First-principles data

Mg4SbPN6 (Cm) by RPA@r2SCAN -> E_form -0.7 eV per atom
Al4ZnCu (I4_1/amd) by BEEF-vdW -> E_form 0.0 eV per atom
GeSbTe3 (R-3) by PET-OMat-S+D3(BJ) (machine-learned potential) -> E_form -0.1 eV per atom
HgN2 (C2/m) by rev-vdW-DF2 -> E_form 0.0 eV per atom
YSeF (P4/nmm) by DFT-PBEsol -> E_form -2.9 eV per atom
ordered PbZnS1.5Te0.5 (Pm) by DFT (LDA) (remark: doubtful: it includes the strain energy of another functional's geometry) -> E_form -0.5 eV per atom
WAl3 (P4/mmm) by DFT-HSE06 -> E_form 0.0 eV per atom
In3AlN3As (P3m1) by DFT-PBEsol -> E_form -0.1 eV per atom
ZnSb2Se (R3m) by GAM (remark: doubtful: it includes the strain energy of another functional's geometry) -> E_form -0.1 eV per atom
Sc2CdO4 (Fd-3m) by DFT (LDA) -> E_form -3.2 eV per atom
LaCd2 (Fd-3m) by DFT-HSE06 -> E_form -0.4 eV per atom
ordered Mg0.8Zn0.2Se0.4Te0.6 (R3m) by DFT-PBEsol -> E_form -0.8 eV per atom
In2CuAg (Pm) by DFT (LDA) (remark: doubtful: it includes the strain energy of another functional's geometry) -> E_form 0.0 eV per atom
GaAuMgSr (R3m) by DFT-r2SCAN -> E_form -0.5 eV per atom
ordered Zn0.2Cd0.2Hg0.6S0.2Te0.8 (Cm) by DFT-HSE06 -> E_form -0.4 eV per atom
PdV (Pmma) by DFT-r2SCAN -> E_form -0.2 eV per atom